Computed values

We ran TASK on r²SCAN geometries on GaAlAs2 (P-4m2) doped with silicon to 3.4×10²⁰ cm⁻³ (3.12% of the aluminum sites) (ordered alloy supercell, periodic charge-neutral doping, pristine r2SCAN lattice constants, SOC not included) (remark: not checked against measurements) and found that its band velocity at the Fermi surface normalized to the undoped band's (corrected for the dopant array's band folding) is 0.98, its Bloch spectral weight of the unfolded band at the Fermi level E_F is 93 %, its fraction of the band's weight on silicon at the Fermi surface is 2.3 % and its projected weight of the undoped band on the atom to be replaced, at the Fermi surface is 0.3 %.
We ran LAK on r²SCAN geometries on cubic SrTiO3 (Pm-3m) with Zr/(Zr+Ti) = 12.5% (2.1×10²¹ cm⁻³) (periodic neutral impurities, r2SCAN lattice of the undoped host, spin-orbit coupling neglected) (remark: not checked against measurements; forms that distort the whole host were lower) and found that its conduction band velocity normalized to the undoped band's at the level one electron per dopant would reach (corrected for the dopant array's band folding) is 1, its Bloch character of the unfolded conduction band at the filling level for one electron per dopant atom is 95 %, its Zr contribution to the conduction band at the energy reached by filling it with one electron per dopant is 4.6 % and its pre-doping CB weight on the replaced atom at E_F for 1 e⁻ per dopant is 12 %.
We ran r²SCAN on crystalline BP (F-43m) containing 3.12 Sn_B impurities per hundred B sites (1.3×10²¹ cm⁻³) (periodic neutral impurities, r2SCAN lattice of the undoped host, spin-orbit coupling neglected) (remark: not checked against measurements) and found that its band velocity at the Fermi surface normalized to the undoped band's (corrected for the dopant array's band folding) is 0.99, its Bloch spectral weight of the unfolded band at the Fermi level E_F is 81 %, its fraction of the band's weight on tin at the Fermi surface is 6.2 % and its projected weight of the undoped band on the atom to be replaced, at the Fermi surface is 1.2 %.
When Al-site-doped AlP (F-43m) with 7.6×10²⁰ Si atoms per cm³ (3.12% of that sublattice) (periodic neutral impurities, r2SCAN lattice of the undoped host, spin-orbit coupling neglected) is calculated with LAK on r²SCAN geometries (remark: not checked against measurements), the band velocity at the Fermi surface normalized to the undoped band's (corrected for the dopant array's band folding) is 0.94, the Bloch spectral weight of the unfolded band at the Fermi level E_F is 89 %, the fraction of the band's weight on silicon at the Fermi surface is 7.1 % and the projected weight of the undoped band on the atom to be replaced, at the Fermi surface is 1.7 %.
We ran TASK on r²SCAN geometries on substitutionally H-doped Zn2SnO4 (P4122) (3.12% of O sites, 1.5×10²¹ cm⁻³) (neutral periodic dopants (3 Zn, 1 Sn neighbours), undoped r2SCAN lattice, 1 site symmetry, no spin-orbit) (remark: not checked against measurements; the mass is rough, as the band is strongly mixed) and found that its band velocity at the Fermi surface normalized to the undoped band's (corrected for the dopant array's band folding) is 0.76.
When boron-doped diamond (Fd-3m, 0.781% of C sites substituted, 1.4×10²¹ cm⁻³) (periodic neutral impurities, r2SCAN lattice of the undoped host, spin-orbit coupling neglected) is calculated with r²SCAN (remark: not checked against measurements), the band velocity at the Fermi surface normalized to the undoped band's (corrected for the dopant array's band folding) is 0.96, the Bloch spectral weight of the unfolded band at the Fermi level E_F is 90 %, the fraction of the band's weight on boron at the Fermi surface is 3.8 % and the projected weight of the undoped band on the atom to be replaced, at the Fermi surface is 0.8 %.
We ran r²SCAN on cubic SrTiO3 (Pm-3m) with H/(H+O) = 4.17% (2.1×10²¹ cm⁻³) (periodic neutral impurities, r2SCAN lattice of the undoped host, spin-orbit coupling neglected) (remark: not checked against measurements) and found that its band velocity at the Fermi surface normalized to the undoped band's (corrected for the dopant array's band folding) is 0.80, its Bloch spectral weight of the unfolded band at the Fermi level E_F is 96 %, its fraction of the band's weight on hydrogen at the Fermi surface is 0.0 % and its projected weight of the undoped band on the atom to be replaced, at the Fermi surface is 0.1 %.
We ran r²SCAN on InAlP2 (P-4m2) with Be on 3.12% of the Al sites (3.4×10²⁰ cm⁻³) (ordered alloy, periodic array of neutral dopants, at the undoped r2SCAN lattice, no spin-orbit coupling) (remark: not checked against measurements) and found that its band velocity at the Fermi surface normalized to the undoped band's (corrected for the dopant array's band folding) is 1, its Bloch spectral weight of the unfolded band at the Fermi level E_F is 94 %, its fraction of the band's weight on beryllium at the Fermi surface is 0.4 % and its projected weight of the undoped band on the atom to be replaced, at the Fermi surface is 0.2 %.